Simulation summary

In the lab, ZnCu (Pm-3m) shows a shear modulus of 36.9 GPa (298 K, Hill average of single-crystal elastic constants, ultrasonic). In the lab, ZnCu (bcc) shows a Young's modulus of 98.067 GPa (polycrystal).
Task: estimate the GGA-PBEsol result for ZnCu (P63/mmc).
Answer: density of states within about 0.2 eV of the Fermi level 0.304 states/eV per atom, shear modulus (Hill average) 48.78 GPa, Young's modulus (Hill average) 130.5 GPa, elastic constant C11 186.3 GPa, elastic constant C12 113.7 GPa and elastic constant C13 89.36 GPa

Task: estimate the GGA-PBE result for LiGa (No. 227) (remark: doubtful).
Answer: density of states within about 0.2 eV of the Fermi level 0.148 states/eV per atom

Q: What does GGA-PBE give for IrCuGa$_{2}$ (No. 123)?
A: The density of states within about 0.2 eV of the Fermi level is 0.369 states/eV per atom and the mean Fermi velocity is 4.448 10⁵ m/s.

Task: estimate the WC result for NaCl-type ScAs.
Answer: density of states within about 0.2 eV of the Fermi level 0.137 states/eV per atom